the Ti3P-type Ta3Si(110) surface was studied in the study of adsorption in HSE06+D4 (starting from r2SCAN's structures), where its adsorption energy of H by HSE06+D4 equals -1.13 eV, its adsorption energy of N by HSE06+D4 equals -1.96 eV and its adsorption energy of H less that of N by HSE06+D4 equals 0.82 eV.
Within HSE06, Ca2MoO4 (space group Pbca) is found to have a largest atomic moment of 1.00 μB, a magnetisation of 0.00 T and a lead of parallel spins over the best other order of -73 meV per magnetic atom.
ZrGe2O6 (space group P42/mnm, #136) (no spin) was studied in r2SCAN, where its density equals 5.83 g/cm³ and its cohesive energy equals 5.71 eV/atom.
Within r2SCAN+rVV10, AgZn2GaSe4 (space group I-42m) is found to have a density of 5.53 g/cm³, an energy above competing phases of 9 meV/atom and a cohesive energy of 3.21 eV/atom.
Within r2SCAN, the cubic BP(100) surface (remark: may be polar) is found to have a surface energy of 2.43 J/m².
the Sc4Te2Se(10-17) surface (space group R-3m, #166) was studied in r2SCAN, where its adsorption energy of whole H2 in r2SCAN equals -0.16 eV.
Within HSE06, Cd3Pd(H2PO3)8·4H2O (space group P1, #1) is found to have a calculated band gap of 3.74 eV.
ZnSbI (space group Cmcm, #63) was studied in rev-vdW-DF2, where its volume equals 34.3 Å³ per atom.